## Rb5Nb4VO15 (P1)
r2SCAN meta-GGA results
density: 4.54 g/cm^3
E_compound − E_competing phases: 36 meV/atom
E_coh: 5.73 eV atom⁻¹

## Co2TeO6 (P2)
r2SCAN+U results
enthalpy of formation: -1.14 eV atom⁻¹